Calculated properties

TlLuW2O8 in P-3m1 was studied in r²SCAN, of the electrons alone, at long wavelengths, where its optical refractive index equals 1.762 and its optical anisotropy Δn equals 0.055.
NaLiPdSe2 in Cmc21, #36 was studied in HSE06, where its calculated direct band gap equals 1.94 eV.
Within r²SCAN, titanite-type CaTiGeO5 in P21/c, #14 is found to have a volume per atom of 12.1 A^3/atom.
Mg3PdZn3Al2 in P-62m was studied in r²SCAN, where its hyperbolic window width ΔE equals 0.00 eV, its chroma in the L*a*b* color space equals 2, its CIELAB L* equals 89, its a* value equals 1, its b* component in CIE L*a*b* color space equals 1 and its smallest principal plasma frequency ħω_p equals 5.47 eV.
PbCuScS3 in P21/m, #11 was studied in r²SCAN, where its ion-clamped dielectric constant equals 9.36, its lowest optical phonon frequency at Γ equals 26 cm-1 and its maximum phonon frequency ω_max at Γ (with NAC) equals 343 cm-1.
NaSn4(PO4)3 in R3c, #161 was studied in r²SCAN, where its ion-clamped dielectric constant equals 3.55.
Li4ZnTeO6 in C2 was studied in r²SCAN, where its hole effective mass in the heaviest direction equals 16.62 m_e, its splitting between the top two valence bands at the VBM equals 0.30 eV, its minimum energy separation to the next conduction band for states near the CBM equals 3.34 eV, its minimum VB1–VB2 splitting over states near the VBM equals 0.06 eV, its magnitude of the exchange splitting of the conduction band edge equals 0.00 eV and its energy separation between the VBM and the opposite-spin valence band edge equals 0.00 eV.
SrRh3As in P4mm, #99 was studied in PBEsol, where its logarithmically averaged phonon energy ħω_log equals 13.0 meV, its defect-free London length λL equals 78 nm, its coherence length ξ of the defect-free superconductor equals 382 nm and its twice the first moment of the Eliashberg function α²F(ω) equals 112 meV².
ferrous fluoride (FeF2) in Pbca, #61 was studied in r²SCAN, where its formation energy from the elements equals -2.34 eV per atom. Experiment gives FeF2 (P42/mnm) a formation enthalpy of -2.4284 eV/atom (298 K).
Pt5Al2B in I-42m, #121 was studied in r²SCAN, from the Fermi surface, where its mean intraband plasma frequency equals 3.69 eV.
Within at 0 K, r²SCAN+rVV10, silver tetrachloroaluminate (AgAlCl4) in Pc, #7 is found to have a maximum rij^S of 2.73 pm/V, a maximum clamped electro-optic figure of merit n³r of 13.3 pm/V and a maximum clamped EO figure of merit n³r/εr (εr in the field direction) of 2.86 pm/V.
Within r²SCAN, from the optical spectrum, Li8AlN in P3m1, #156 is found to have a plasma frequency of the conduction electrons of 5.14 eV.